Task: estimate the HSE06-D3(BJ)//r²SCAN+rVV10 result for the reaction Hf(Me2amd)2* + H(Me2amd)(g) → Hf(Me2amd)3* + H* (on O) (Me2amd = N,N'-dimethylacetamidinate) at a top Hf atom (originally bonded to 5 O) on pristine amorphous HfO2 surface (in-plane supercell area: 1.19 nm2) (remark: not checked against measurements; a state may be metastable; crowded by its periodic images; one patch of a glass that a learned potential made; the last uptake includes an O atom's return to its site).
Answer: reaction energy ΔE for taking up the ligand -1.02 eV

Task: estimate the r²SCAN+rVV10 result for the reaction AlCl* + F* + HCl(g) → AlCl2* + HF(g) at a top Al atom (originally bonded to 3 F and 3 O) on fluorinated α-Al2O3(0001), θ(F) = 10.2 nm⁻² (rebuilt surface structure, A_cell = 1.37 nm²) (remark: not checked against measurements; a state may be metastable; the starting site has a lower form; the surface has many rebuilt forms, and lower ones may exist).
Answer: reaction energy ΔE for taking up the ligand 0.46 eV

Task: estimate the HSE06-D3(BJ)//r²SCAN+rVV10 result for the reaction Al(C2H5)2* + F* + Zn(C2H5)2(g) → Al(C2H5)3* + ZnF(C2H5)(g) at a top Al atom (originally bonded to 5 F) on α-AlF3(01-12) at its fivefold-coordinated site (in-plane supercell area: 1.92 nm2) (remark: not checked against measurements; a state may be metastable).
Answer: reaction energy ΔE for taking up the ligand 1.09 eV